First-principles data

Pa-3 PdAs2(111) on R-3 Zn2SiO4(21-31)
functional: r2SCAN+rVV10 with HSE06 band edges
remark: this method failed a lab check: a barrier's change between two metals on one substrate
electron barrier height: 1.74 eV
hole barrier height: 3.11 eV